Calculated properties

Within LDA, cubic SrPbAlTaO6 (F-43m, No. 216) (remark: doubtful: it includes the strain energy of another functional's geometry) is found to have an enthalpy of mixing ΔH_mix from the Fm-3m end members Sr2AlTaO6 and Pb2AlTaO6 of 0.163 meV/atom.